Computed values

formula & case & functional & remark & result \\
\hline
polar orthorhombic (Pca21) Hf$_{0.5}$Zr$_{0.5}$O$_{2}$ with Ge on 6.25% of the cation sites & (111) film at +2% biaxial strain, one quasi-random Hf15Zr15Ge2O64 cell, uniform polarization reversal with the polar and spacer layers swapping roles & HSE06 on r²SCAN+rVV10 geometries & not checked against measurements; may be too low, as this method's own top may lie elsewhere; another path to the same state is lower & polarization switching barrier 1.9 meV per formula unit \\
FeCp2 adsorbed on hydroxylated α-Al2O3(0001), with 15.3 bridging OH per nm² & coverage 0.73 per nm², intact & r²SCAN+rVV10 & - & shortest nonbonded H···O distance between adsorbate H and surface O 2.23 Å; largest change in Fe-C bond length on adsorption 0.020 Å \\
the reaction Ni(iPr-amd)2* → Ni(iPr-amd)* + iPr-amd* on Si-terminated NiSi2(111) & iPr-amd: N,N'-diisopropylacetamidinate & r²SCAN+rVV10//rev-vdW-DF2 & the same calculation in rev-vdW-DF2 missed its lab check; the path may rise further; only an estimate, as no saddle converged & activation barrier relative to the adsorbed reactant 1.89 eV; E$_{TS}$ − E(gas-phase reactant) -1.46 eV \\
anatase TiO2 with 1 Al for Ti and 1 interstitial H in 8 formula units & lowest arrangement found, stress-free, space group P1, the ideal anatase cell's axes a ≤ b, single domain at 0 K and fixed strain & r²SCAN+rVV10 with PBEsol's Born charges and ε∞ & this method missed its lab check & b-axis relative permittivity between −1 and +1 MV/cm 50.0; P$_{ind}$ along b (E = 1 MV/cm, stiffer sense) 4.33 μC/cm2; stored energy density U under an electric field of 1 MV/cm in the less polarizable sense along b 2.15 J/cm³; field-induced polarization at 1 MV/cm along b in the softer sense 4.34 μC/cm2; volumetric capacitive energy density at 1 MV cm⁻¹ along b, for the field sign giving the larger induced polarization 2.16 J/cm³ \\